DFT results

We ran rev-vdW-DF2 on the reaction SiCl2* → SiCl* + Cl* on Co/Si-terminated CoSi(100) precovered with 10.2 O per nm² (1.17 nm² cell) (remark: this method missed its lab check on clean surfaces' barriers; the surface itself rearranges; the layer rearranges into a lower form than its reference; the saddle has no imaginary mode on a rigid slab; counts from the reactant's rearranged layer; may include a further rebuilding of the surface) and found that its forward activation barrier from the adsorbed reactant is 0.00 eV. When the dissociation of adsorbed Ir(EtCp)(cyclo[CCH2CH2CHCHCH2CH2CH]) into adsorbed Ir(EtCp) and adsorbed cyclo[CCH2CH2CHCHCH2CH2CH] on iridium(100) is calculated with rev-vdW-DF2 (remark: this method missed its lab check; an adsorbate's ring lies on the surface, and has nearly left its metal; the saddle has no imaginary mode on a rigid slab; the barrier may be too low, as DFT didn't follow the whole path), the forward activation barrier from the adsorbed reactant is 1.04 eV. When I elimination from adsorbed SiH2I2 to adsorbed SiH2I on Si-terminated PtSi(011) (lattice axes b < a < c) carrying 15.8 preadsorbed Si/nm² (1.58 nm² cell) is calculated with rev-vdW-DF2 (remark: this method missed its lab check on clean surfaces' barriers; the search may have missed a lower arrangement of the layer), the forward activation barrier from the adsorbed reactant is 0.24 eV and the apparent activation barrier, referenced to the gas-phase reactant is -0.39 eV. We ran RPBE//rev-vdW-DF2 on the decomposition of Ni(PF3)4* to Ni(PF3)3* + PF3* on CH3-covered Ni/Si-terminated NiSi(111) at 3.9 CH3/nm² (1.54 nm² cell) (remark: the barrier may be too high, as the path starts above the reactants' lowest state; the reactant is unbound in this method, so this means little) and found that its forward activation barrier from the adsorbed reactant is 2.54 eV. We ran rev-vdW-DF2 on Al(CH3CH(CH2)CH3)2Cl → Al(CH3CH(CH2)CH3)Cl + CH3CH(CH2)CH3 (all species adsorbed, NiAl(100), Al termination) (remark: this method missed its lab check) and found that its forward activation barrier from the adsorbed reactant is 0.36 eV and its apparent activation barrier, referenced to the gas-phase reactant is -1.90 eV. We ran rev-vdW-DF2 on the reaction RuCl2(CO)3* → RuCl(CO)3* + Cl* on Ru(0001) precovered with 23.6 B per nm² (1.02 nm² cell) (remark: this method missed its lab check on clean surfaces' barriers; the surface itself rearranges; the layer has a lower arrangement that the search missed; the saddle has no imaginary mode on a rigid slab; the search may have missed a lower arrangement of the layer; further bonds break past the saddle) and found that its forward activation barrier from the adsorbed reactant is 0.27 eV. We ran optB88-vdW//rev-vdW-DF2 on the step RuO4* → RuO3* + O* on I-precovered CsCl-type RuSi(110) (Ru/Si termination, 4.1 I nm⁻²) (0.97 nm² cell) (remark: the same calculation in rev-vdW-DF2 missed its lab check on clean surfaces' barriers; the surface itself rearranges; the layer rearranges into a higher form than its reference, and a lower one may exist; an earlier saddle may be higher; the top lies below the separated reactants or products) and found that its forward activation barrier from the adsorbed reactant is -0.13 eV, its apparent activation barrier, referenced to the gas-phase reactant is -4.29 eV and its TS energy shift, covered minus clean surface, gas-referenced is -0.10 eV. We ran RPBE//rev-vdW-DF2 on the elementary step CCCHO* + * → CCCO* + H* on Rh(100) and found that its forward activation barrier from the adsorbed reactant is 0.71 eV. We ran rev-vdW-DF2 on TiF4* → TiF3* + F* on H-precovered, Al-terminated Al3Ti(110) (17.1 H/nm²) (1.4 nm² cell) (remark: this method missed its lab check on clean surfaces' barriers; the layer rearranges into a higher form than its reference, and a lower one may exist; the search may have missed a lower arrangement of the layer) and found that its forward activation barrier from the adsorbed reactant is 0.41 eV and its apparent activation barrier, referenced to the gas-phase reactant is -0.59 eV. We ran r2SCAN+rVV10//rev-vdW-DF2 on the reaction Al(CH3)2Cl* → Al(CH3)2* + Cl* on Al-terminated γ-TiAl(110) precovered with 6.6 I per nm² (1.37 nm² cell) (remark: the same calculation in rev-vdW-DF2 missed its lab check on clean surfaces' barriers; the surface itself rearranges; the layer rearranges into a higher form than its reference, and a lower one may exist; an adsorbed state may be short-lived; may include a further rebuilding of the surface; the slab's lower magnetic state isn't used) and found that its forward activation barrier from the adsorbed reactant is 0.77 eV. When the reaction H2* → 2 H* on Al/Ir-terminated IrAl(110) precovered with 3.9 Al per nm² (1.02 nm² cell) is calculated with rev-vdW-DF2 (remark: this method missed its lab check on clean surfaces' barriers), the forward activation barrier from the adsorbed reactant is 1.16 eV, the ETS − E(separately adsorbed products) is 2.33 eV and the apparent activation barrier, referenced to the gas-phase reactant is 1.09 eV. When the reaction Mo((CH3)3CN)2* → Mo(CH3C(CH2)(CH3)N)((CH3)3CN)* + H* on Mo/Si-terminated tetragonal MoSi2(110) is calculated with r2SCAN+rVV10//rev-vdW-DF2 (remark: the same calculation in rev-vdW-DF2 missed its lab check), the forward activation barrier from the adsorbed reactant is 1.63 eV.